HSE06 (relaxed in HSE06) predicts that N_O in a-InGaZnO4 (cooling rate 270 K/ps) (remark: a learned potential made the glass; not checked against measurements, and a related check on crystals missed) has a transition energy E(+1/-1), standard deviation over sites of 0.29 eV, a transition energy E(+1/0), standard deviation over sites of 0.39 eV, a transition energy E(0/-1), standard deviation over sites of 0.39 eV, a standard deviation σ of the site-resolved (+1/-1) charge-state transition levels referenced to the valence-band maximum of 0.28 eV, a standard deviation σ of the site-resolved (+1/0) charge-state transition levels referenced to the valence-band maximum of 0.39 eV and a standard deviation σ of the site-resolved (0/-1) charge-state transition levels referenced to the valence-band maximum of 0.38 eV.